Crystal, System, Theory, Remark, ¹⁷O quadrupole coupling C_Q (eQV_zz/h) [MHz], Quadrupolar asymmetry
amorphous InGaZnO4 (cooled at 270 K/ps), "O atom (bonded to 2 Ga and 1 Zn; 3.09 Å from the defect) at interstitial H (charge +1; as a hydroxyl; nearest metals Zn at 2.3 Å, Zn at 2.4 Å, Ga at 2.5 Å, Ga at 2.8 Å and In at 3.2 Å)", r²SCAN, such values missed their lab check; a learned potential made the glass, 4.69, 0.63